Compound & Symmetry & Theory & Static dielectric constant \\
\hline
BiHg$_{3}$SeS$_{3}$Br & P6$_{3}$mc, #186 & r2SCAN+rVV10 & 16 \\